Calculations on Zr7N9 in Immm with DFT-r2SCAN yield a density of 6.00 g/cm³, an energy above competing phases of 96 meV/atom, a cohesive energy of 6.91 eV/atom and a states at Fermi level of 0.08 per eV per atom.
Calculations on SnCu3 in P6_3/mmc with r2SCAN+rVV10 yield a density of 9.28 g/cm³, an energy above competing phases of 13 meV/atom, a cohesive energy of 3.96 eV/atom and a states at Fermi level of 0.24 per eV per atom. In the lab, SnCu3 (phase not stated) shows a density of 8.9 g/cm³ (298 K).
Calculations on GaCa4 in Pbcm with DFT-r2SCAN yield a density of 2.11 g/cm³, an energy above competing phases of 52 meV/atom, a cohesive energy of 2.45 eV/atom and a states at Fermi level of 0.67 per eV per atom.
With r2SCAN+rVV10, we obtain for lead(II) iodide in Pnnm a density of 5.84 g/cm³, an energy above competing phases of 42 meV/atom and a cohesive energy of 2.69 eV/atom. As measured, PbI2 (P-3m1) has a cohesive energy of 2.02 eV per atom (heats of formation). As measured, PbI2 (hexagonal, layered, P-3m1) has a density of 6.2 g/cm³.
With r2SCAN+rVV10, we obtain for Al2Y2Si2As in R-3m a density of 4.06 g/cm³, an energy above competing phases of -6 meV/atom, a cohesive energy of 4.95 eV/atom and a states at Fermi level of 0.22 per eV per atom.
Calculations on Hf3Sc2KB8O2 in R-3m with DFT-r2SCAN yield a density of 7.50 g/cm³, an energy above competing phases of 65 meV/atom, a cohesive energy of 6.67 eV/atom and a states at Fermi level of 0.23 per eV per atom.
With r2SCAN+rVV10, we obtain for Ag5Cu3Pt8 in R-3m a density of 15.93 g/cm³, an energy above competing phases of 16 meV/atom, a cohesive energy of 4.93 eV/atom and a states at Fermi level of 0.39 per eV per atom.
Calculations on Al2Ge5O13 in P-1 with r2SCAN+rVV10 yield a density of 5.68 g/cm³, an energy above competing phases of 15 meV/atom and a cohesive energy of 5.50 eV/atom.
With DFT-r2SCAN, we obtain for Nb3Cs2Se6 in P6_3/mcm a density of 5.69 g/cm³, an energy above competing phases of 54 meV/atom, a cohesive energy of 4.44 eV/atom and a states at Fermi level of 0.35 per eV per atom.
Calculations on ordered KTe0.5Se1.5 in P2_13 with r2SCAN+rVV10 yield a density of 3.66 g/cm³, an energy above competing phases of 64 meV/atom and a cohesive energy of 2.85 eV/atom.
With DFT-r2SCAN, we obtain for Pt2OsMo3 in P2_1/m a density of 15.99 g/cm³, an energy above competing phases of -41 meV/atom, a cohesive energy of 6.32 eV/atom and a states at Fermi level of 0.47 per eV per atom.
Calculations on BeNiAl4O8 in R-3m with r2SCAN+U yield a density of 4.05 g/cm³ and an energy above competing phases of 30 meV/atom.